TaWMo2S8 (tantalum tungsten molybdenum sulfide) (No. 156), (0001) in-plane biaxial strain of +0.5% by r²SCAN+D3(BJ) -> unit-cell parameter a 3.224 angstrom, lattice parameter c 24.57 angstrom, density ρ 6.104 g/cm3, mean nearest-neighbor separation 2.421 angstrom, shortest bond length from S to its first coordination sphere 2.413 angstrom, longest S bond length in the first coordination shell 2.443 angstrom
TlZnAsSe (No. 160) by PET-OMat-S (machine-learned potential) -> heat of formation -0.2 eV/atom
TaVPt2Al2 (P-4m2) by GGA-PBEsol -> heat of formation -0.6 eV/atom
MgScIrGe (F-43m) by HSE -> calculated band gap 0.9 eV
Cs2TlCl3 (cesium thallium chloride) (No. 71) by PET-OMAD-S+D3(BJ) (machine-learned potential) -> lowest zone-centre optic mode frequency (negative when imaginary) -46.82 1/cm
TaTlCsSI5 (No. 44) by r²SCAN+rVV10+SOC (remark: doubtful) -> me* 0.85 m_e
TiMoNi intermetallic (No. 69) by HSE12+SOC -> electronic DOS in a window of about ±0.2 eV centered on the Fermi energy 0.633 states/eV per atom
RbK2LaCl6 (rubidium potassium lanthanum chloride) (No. 146) by MS0 -> volume per atom 36 Å^3/atom